Compound	Symmetry	System	Theory	V/N [Å³/atom]
MgZr2N	#166	-	r2SCAN meta-GGA	18.0
CuGeF6	#2	under biaxial strain of -1.5% in the (001) plane	r2SCAN meta-GGA	11.4
Ag2GeSSe2	#36	-	GGA-PBEsol	23.6
Al2AsSb	#160	-	GGA-PBEsol	26.0
In8P7As	#216	-	r2SCAN+D4	25.8
Mg2Sc2Au2AgZn	#115	-	PET-MAD-S 1.6 (machine-learned potential)	18.5
YNiAuZn	R3m	-	HSE06 hybrid DFT	18.4
Zn2SSe	#156	-	r2SCAN meta-GGA	21.1
Rh2NiSb	#139	-	r2SCAN meta-GGA	14.4
CaWS4	#88	-	GGA-PBEsol	23.3
W2PtAg	#38	-	GGA-PBEsol	15.5
MoW3Ir2Cu2	C222	-	HSE06 hybrid DFT	14.2
LuTiN2	#166	-	GGA-PBEsol	10.9
GaAl6Sb3As4	#12	-	DFT-LDA	19.9
ZrMg2Ga	#139	-	HSEsol	20.1
B5N3As2	#44	-	r2SCAN meta-GGA	8.7